Crystal & Space group & System & Theory & Calculated energy band gap [eV] \\
\hline
Au$_2$Cu$_8$Ge & - & film, in (100) orientation,, about 13 Å thick (on the ordered crystal's own axes), with Hg for the outermost Au & r2SCAN & 0.00 \\
Ta$_5$Mo$_4$Co & P4/mmm & (110) face, 6.8 Å film & HSE06 & 0.00 \\